Computed values

[r²SCAN] Ca3AlN3 in Cmce: electrons per atom (filled shells, Al 3p) = 0.9, band centre from the valence band top (filled shells, Al 3p) = -2.63 eV, electrons per atom (filled shells, N 2p) = 4.8, band centre from the valence band top (filled shells, N 2p) = -1.57 eV
[r²SCAN] Ni5AuGa4 in P4/mmm: elastic constant (C11) = 199 GPa, elastic constant (C12) = 167 GPa, elastic constant (C13) = 168 GPa, elastic constant (C33) = 198 GPa, elastic constant (C44) = 97.0 GPa, elastic constant (C66) = 92.3 GPa
[r²SCAN] LuFeH5 in Cmcm: energy above hull = 0.0 meV/atom, cohesive energy = 3.36 eV/atom, density = 7.64 g/cm³
[r2SCAN+rVV10] C8H12ClN3O in P-1: electrons per atom (filled shells, C 2p) = 2.7, band centre from the valence band top (filled shells, C 2p) = -5.24 eV, electrons per atom (filled shells, H 1s) = 0.6, band centre from the valence band top (filled shells, H 1s) = -6.57 eV, electrons per atom (filled shells, O 2p) = 4.2, band centre from the valence band top (filled shells, O 2p) = -4.71 eV